* SiH<sub>3</sub>(NiPr<sub>2</sub>) on α-quartz SiO<sub>2</sub>(0001) with 9.7 geminal silanols per nm², molecular adsorbate, areal density 0.70 nm⁻²: r2SCAN+rVV10 (remark: this method missed its lab check) adsorption energy (negative if bound) -0.70 eV